Ru(acac)2(CO)2 adsorbed on Ru(10-15) precovered with 5.9 Al per nm², 1.69 nm² cell, acac: acetylacetonate; rev-vdW-DF2; shortest adsorbate-surface Ru-Ru bond length: 2.59 Å; shortest O–Al bond length between adsorbate and surface: 1.78 Å; shortest C–Al bond length between adsorbate and surface: 2.44 Å; shortest C–Ru bond length between adsorbate and surface: 2.06 Å; d_max(C-C) within the adsorbate: 1.51 Å; longest intra-adsorbate C-O bond length: 1.45 Å